With r²SCAN, we obtain for Er2OS2 (P21/c) a ΔE(VB1–VB2) of 0.10 eV.